Calculated properties

Formula	System	Method	Remark	avg. bond length (stretching bonds) [Å]	Cartesian force constant of the bonded pair projected onto the bond axis [eV/Å²]	Participation of the named motion in the band [%]
amorphous SiO2 slab bearing 4.1 OH per square nanometer of surface	band of the symmetric Si-O stretch of O bonded to C and Si (mixed with the Si-C stretch of CH2 bonded to C and Si; one mode per cell) at the reacting site after the step O-H* + Si(nPr)(OMe)3 → O-Si(nPr)(OMe)2* + MeOH, cell area 1.5 nm²	r2SCAN+rVV10	one small patch, and a learned potential made the glass; the product may have lower forms	1.639	23.7	32